Compound & Space group & Case & experiment & Theory & Remark & Surface energy σ [J/m²] \\
\hline
HfCoNiIn & F-43m, #216 & (110) face, 4.4-Å-thick slab & - & HSEsol & doubtful: it includes the strain energy of another functional's geometry & 2.14 \\
Ta5Ru & Cmmm & (010) surface, 20.5 Å film & - & WC & doubtful: it includes the strain energy of another functional's geometry & 2.89 \\
SrMg4Ag2 & P42/mnm, #136 & (001) face, 4.6-Å-thick slab & - & HSE12s & doubtful: it includes the strain energy of another functional's geometry & 0.76 \\
LiBa2CuP2 & P-6m2, #187 & (11-20) face, 8.6-Å-thick slab & - & DFT-PBEsol & - & 0.73 \\
Sc5GeTe4 & I4/m & (100) surface, 13.7 Å film & - & HSE03 & doubtful: it includes the strain energy of another functional's geometry & 0.81 \\
MgCd4Se2Te3 & Cm, #8 & (010) face, 4.5-Å-thick slab & - & HISS & doubtful: it includes the strain energy of another functional's geometry & 0.26 \\
Ta3NbC2N2 & P-6m2 & (11-20) surface, 4.5 Å film & - & r²SCAN+SOC & doubtful: it includes the strain energy of another functional's geometry & 3.03 \\
SrAuBi & P-6m2, #187 & (11-20) face, 7.2-Å-thick slab & - & DFT-r2SCAN & - & 0.60 \\
Sr4SnP & P4/mmm & (101) surface, 17.4 Å film & - & r²SCAN+D3(BJ)-ATM+SOC & doubtful: it includes the strain energy of another functional's geometry & 0.52 \\
YWN3 & Ama2, #40 & (010) face, 14.5-Å-thick slab & - & DFT-PBEsol & - & 1.04 \\
La4PdZn & P4/mcc, #124 & (101) face, 9.3-Å-thick slab & - & vdW-DF2 & doubtful: it includes the strain energy of another functional's geometry & 0.58 \\
WRh5 & Amm2, #38 & (010) face, 4.1-Å-thick slab & - & DFT-PBEsol & - & 3.06 \\
Ti4In2C & I41/amd & (001) surface, 12.7 Å film & - & r²SCAN+rVV10 & - & 1.40 \\
Ru2CoCuAl2 & P4/mmm & (110) surface, 8.2 Å film & - & DFT-HSE06 & doubtful: it includes the strain energy of another functional's geometry & 2.09 \\
Ca2In & Pnma, #62 & (010) face, 8.0-Å-thick slab & - & PET-MAD-S 1.6 (machine-learned potential) & - & 0.74 \\
RuGa2 & Fddd & (001) surface, 6.5 Å film & - & DFT (LDA) & doubtful: it includes the strain energy of another functional's geometry & 2.11 \\
YCu2As2 & P-3m1 & (11-20) surface, 6.0 Å film & - & PET-OMat-S (machine-learned potential) & - & 0.86 \\
SnC & R-3m, #166 & (11-20) face, 7.1-Å-thick slab & - & r²SCAN+rVV10 & doubtful: it includes the strain energy of another functional's geometry & 0.67 \\
body-centered cubic V & - & (111) face, 16.2-Å-thick slab & V (bcc, Im-3m): mean surface energy 2.5 J/m² & MEAM (force field) & - & 2.72 \\
Cu2NiAsS4 & I-42m, #121 & (100) face, 10.4-Å-thick slab & - & vdW-DF-C09 & doubtful: it includes the strain energy of another functional's geometry & 0.79 \\
CdHg4SSe4 & Imm2, #44 & (010) face, 4.3-Å-thick slab & - & r²SCAN+D4 & - & 0.27 \\
HfTa2MoC4 & C2/m, #12 & (010) face, 4.7-Å-thick slab & - & DFT-HSE06 & doubtful: it includes the strain energy of another functional's geometry & 3.57 \\
BaLaAgS3 & P21/m & (010) surface, 8.5 Å film & - & MACE-MPA-0 (machine-learned potential) & - & 0.67 \\
Ti2VGe2 & P4/mbm, #127 & (100) face, 13.1-Å-thick slab & - & DFT-r2SCAN & - & 2.18 \\